Simulation summary

With PBE+D3(BJ), we obtain for Ti2Se3Te (P3m1) (+1% biaxial strain in the (0001) plane) a total DOS at the Fermi energy of 0.491 states/eV per atom, a total energy per atom referenced to zero strain of 1.388 meV/atom and a mean biaxial stress (tension positive) of 1.107 GPa.
With GGA-PBE, we obtain for orthorhombic CNb2Se (Imm2, #44) a total DOS at the Fermi energy of 0.222 states/eV per atom and a mean carrier speed at the Fermi energy of 3.613 10⁵ m/s.
With GGA-PBE, we obtain for tetragonal Br2Cs2F4Zr (P4/mmm, #123) (+2% uniaxial strain along [001]) (remark: doubtful) a total DOS at the Fermi energy of 0.426 states/eV per atom.
With r²SCAN, we obtain for L12 Ni3Fe (Pm-3m) (-4.5% biaxial strain in the (001) plane) a total DOS at the Fermi energy of 0.618 states/eV per atom, a mean carrier speed at the Fermi energy of 3.846 10⁵ m/s, a spin polarisation near the Fermi level of -57.93 %, a maximum atom-resolved spin moment of 3.103 μ_B, a total energy per atom referenced to zero strain of 47.02 meV/atom and a mean biaxial stress (tension positive) of -17.14 GPa. In the lab, unstrained Ni3Fe (Cu3Au type (L1_2), Pm-3m) shows an ordered moment of 2.97 μB (for Fe, 298 K, neutron diffraction and magnetization).
Calculations on monoclinic Ge3Pb3Sn2 (Pm, #6) with GGA-PBE yield a total DOS at the Fermi energy of 0.180 states/eV per atom.
With GGA-PBE, we obtain for tetragonal NiTi (P4/nmm, #129) a total DOS at the Fermi energy of 1.124 states/eV per atom and a mean carrier speed at the Fermi energy of 2.085 10⁵ m/s.
Calculations on tetragonal InN2Y (P4/mmm, #123) (-1% biaxial strain in the (001) plane) with GGA-PBEsol yield a total DOS at the Fermi energy of 0.014 states/eV per atom, a total energy per atom referenced to zero strain of 3.059 meV/atom and a mean biaxial stress (tension positive) of -3.580 GPa.
Calculations on rhombohedral La2NiS6Zn (R-3, #148) with WC yield a total DOS at the Fermi energy of 0.427 states/eV per atom.
Calculations on body-centered cubic W with LDA (VWN) yield a total DOS at the Fermi energy of 0.454 states/eV per atom.
Calculations on hexagonal CuNi (P-6m2, #187) with rSCAN yield a total DOS at the Fermi energy of 0.731 states/eV per atom and a mean carrier speed at the Fermi energy of 4.012 10⁵ m/s.
With r²SCAN, we obtain for fluorite-type NiSi2 a total DOS at the Fermi energy of 0.268 states/eV per atom and a mean carrier speed at the Fermi energy of 6.729 10⁵ m/s.
Calculations on monoclinic GePdPtSi (Pm, #6) (at 5 GPa) with r2SCAN+rVV10+SOC yield a total DOS at the Fermi energy of 0.243 states/eV per atom.